Simulation summary

We ran HSE06 on Fe2Sc2Te5 [Cmc21] and found that its calculated band gap is 0.0 eV.